Simulation summary

GW (G₀W₀@PBE) predicts that C₂GaTa (space group P6₃mc, hexagonal) has a computed bandgap energy of 0.93 eV.
HSE06 predicts that Al₂BInP₄ (space group R3m, rhombohedral) has a computed bandgap energy of 1.05 eV.
LDA gives In₂O₃S₃V₂ (space group C2, monoclinic) (FM) a computed bandgap energy of 0.00 eV.
LDA (VWN) predicts that Cd₄KP₃ (space group R-3m, rhombohedral) has a computed bandgap energy of 0.00 eV.